Formula	Case	Method	Remark	Result
Si(111) whose top-layer Si atoms each carry one H	etch step (*Si)SiH(OH)2 + HF(g) + H2O(g) → *SiH + H2O(g) + SiHF(OH)2(g) (HF breaking the last Si-Si back bond, with H2O as the proton's relay), 1.15 nm² supercell	RPBE//r2SCAN+rVV10	r2SCAN+rVV10 missed its lab check on barriers; a lower path may exist	forward activation barrier starting from the adsorbed reactant 2.05 eV; relative energy of the transition state, with the separated reactants as zero 1.47 eV; reverse barrier height referenced to the adsorbed products 2.90 eV
methylated amorphous SiO2 (a model of SiOCH), with 2.8 Si-CH3 and 1.4 OH per nm²	reaction OH* + FC6H4NH2 → C6H5FN* + H2O, 1.45 nm² cell	optB88-vdW//r2SCAN+rVV10	r2SCAN+rVV10 missed its lab check on barriers; one patch of a glass that a learned potential made; the slab may have a lower form	ETS − EIS, with the adsorbed state as initial state (IS) 1.87 eV; transition-state level, with the zero of energy at the separated reactants 0.72 eV